Simulation summary

- AlBrGd (P$\bar{3}$m1): r2SCAN+rVV10 average volume per atom 27.4 Å³/atom
- Be$_{3}$Mn$_{2}$Si (P6$_{3}$/mmc): r2SCAN incompressibility 138 GPa
- AgTbTe$_{2}$ (P$\bar{4}$2$_{1}$m): r2SCAN+rVV10 (remark: 4f levels left out) computed energy band gap 1.05 eV
- BNaO$_{8}$S$_{2}$ (P1): r2SCAN magnetic moment per atom 0.00 μ_B/atom